Simulation summary

[r2SCAN meta-GGA] LaPd₃ (P6₃/mmc, No. 194): relative excess of the density of states just below the Fermi level over that just above = 0.00 %, smaller of the densities of states just below and just above the Fermi level = 0.28 per eV per atom